Calculated properties

Crystal, Space group, Functional, Remark, Energy of mixing from Ti2GeSi3 and Ta2GeSi3 in the C2 structure [meV/atom]
monoclinic Ge2 Si6 Ta3 Ti1, C2, GGA-PBEsol, doubtful: it includes the strain energy of another functional's geometry, -8.585